Simulation summary

| Formula | System | Method | Remark | Result |
|---|---|---|---|---|
| non-crystalline In–Ga–Zn oxide with [In]:[Ga]:[Zn] = 1:3:6 | Zn atom (bonded to 5 O at 2.04 to 2.25 Å), non-defective cell, melt-quench realization 6 | HSE06 on r2SCAN geometries | such values missed their lab check; a learned potential made the glass | ⁶⁷Zn NQCC (C_Q) 28.4 MHz |
| amorphous oxide of Ga and Zn in the atomic ratio 1:5 | Zn atom (bonded to 3 O; 3.50 Å from the defect) at an O vacancy holding two H (charge +2; as one H on metal and a hydroxyl; the missing O was bonded to 1 Ga and 3 Zn; nearest metals Ga at 1.8 Å, Zn at 1.9 Å, Zn at 2.5 Å, Ga at 3.2 Å and Zn at 3.2 Å) | r2SCAN | such values missed their lab check; a learned potential made the glass | ⁶⁷Zn NQCC (C_Q) 57.9 MHz; quadrupole asymmetry parameter η 0.17 |
| amorphous oxide of Ga and Zn in the atomic ratio 1:2 | Zn atom (bonded to 4 O; 3.44 Å from the defect) at an O vacancy with one H 3.9 Å away (charge -1; as H on metal; the missing O was bonded to 1 Ga and 3 Zn; the metals nearest to the vacant site are Zn at 1.5 Å, Zn at 1.6 Å, Zn at 1.8 Å, Zn at 2.0 Å and Zn at 3.3 Å) | LAK on r2SCAN geometries | such values missed their lab check; a learned potential made the glass; metals trap two of the electrons, and in HSE06 such forms are almost never as stable as charge +1; the sign means little, as η is near 1 | ⁶⁷Zn NQCC (C_Q) 9.9 MHz |
| amorphous In-Ga-Zn oxide (In:Ga:Zn = 2:1:3) | Zn atom (bonded to 5 O at 1.94 to 2.16 Å), defect-free, quenched sample 6 | r2SCAN | such values missed their lab check; a learned potential made the glass | ⁶⁷Zn NQCC (C_Q) -14.5 MHz; quadrupole asymmetry parameter η 0.83 |
| amorphous oxide of In and Zn in the atomic ratio 1:1 | Zn atom (bonded to 3 O; to 4 O without the defect; 3.10 Å from the defect) at an O vacancy holding one H (charge -1; as H on metal; the missing O was bonded to 3 In; nearest metals In at 2.1 Å, In at 2.2 Å, In at 2.3 Å, Zn at 3.1 Å and Zn at 3.2 Å) | LAK on r2SCAN geometries | such values missed their lab check; a learned potential made the glass; it may ionize in a larger cell; metals trap two of the electrons, and in HSE06 such forms are almost never as stable as charge +1 | ⁶⁷Zn NQCC (C_Q) 12.5 MHz |
| amorphous oxide of In and Zn in the atomic ratio 1:2 | Zn atom (bonded to 4 O and 1 H; to 4 O without the defect; 1.70 Å from the defect) at an O vacancy holding one H (charge -1; as H on metal; the missing O was bonded to 4 Zn; nearest metals Zn at 1.6 Å, Zn at 1.6 Å, Zn at 1.8 Å, Zn at 2.1 Å and Zn at 3.3 Å) | HSE06 on r2SCAN geometries | such values missed their lab check; a learned potential made the glass; it may ionize in a larger cell; metals trap two of the electrons, and in HSE06 such forms are almost never as stable as charge +1 | ⁶⁷Zn NQCC (C_Q) 21.0 MHz |
| amorphous oxide of Ga and Zn in the atomic ratio 1:1 | Zn atom (bonded to 4 O; 2.50 Å from the defect) at an O vacancy holding two H (charge 0; as two H on metals; the missing O was bonded to 2 Ga and 1 Zn; nearest metals Ga at 1.8 Å, Zn at 2.0 Å, Zn at 3.0 Å, Zn at 3.1 Å and Ga at 3.2 Å) | HSE06 on r2SCAN geometries | such values missed their lab check; a learned potential made the glass; includes a lasting rearrangement of the glass | ⁶⁷Zn NQCC (C_Q) 17.0 MHz |
| non-crystalline In–Ga–Zn oxide with [In]:[Ga]:[Zn] = 5:1:6 | Zn atom (bonded to 4 O; 3.17 Å from the defect) at an O vacancy (charge +2; the missing O was bonded to 2 In and 2 Zn; nearest metals In at 2.2 Å, Zn at 2.5 Å, Zn at 2.5 Å, Zn at 2.9 Å and Zn at 3.2 Å) | r2SCAN | such values missed their lab check; a learned potential made the glass; includes a lasting rearrangement of the glass | ⁶⁷Zn NQCC (C_Q) 22.5 MHz; quadrupole asymmetry parameter η 0.67 |
| amorphous In-Zn oxide (In:Zn = 1:5) | Zn atom (bonded to 5 O at 2.03 to 2.28 Å), defect-free, quenched sample 5 | HSE06 on r2SCAN geometries | such values missed their lab check; a learned potential made the glass | ⁶⁷Zn NQCC (C_Q) 18.0 MHz |
| non-crystalline In–Ga–Zn oxide with [In]:[Ga]:[Zn] = 2:3:1 | Zn atom (bonded to 4 O; to 3 O without the defect; 2.90 Å from the defect) at interstitial H (charge -1; as H on metal; nearest metals In at 1.7 Å, Zn at 2.7 Å, Zn at 2.9 Å, Ga at 3.3 Å and Ga at 3.8 Å) | LAK on r2SCAN geometries | such values missed their lab check; a learned potential made the glass; usually not the lowest form at this charge; includes a lasting rearrangement of the glass | ⁶⁷Zn NQCC (C_Q) 32.1 MHz |
| amorphous oxide of In and Zn in the atomic ratio 1:3 | Zn atom (bonded to 3 O; to 4 O without the defect; 1.87 Å from the defect) at an O vacancy (charge 0; the missing O was bonded to 4 Zn; nearest metals Zn at 1.6 Å, Zn at 1.8 Å, Zn at 1.9 Å, Zn at 2.1 Å and Zn at 3.5 Å) | HSE06 on r2SCAN geometries | such values missed their lab check; a learned potential made the glass | ⁶⁷Zn NQCC (C_Q) 16.3 MHz |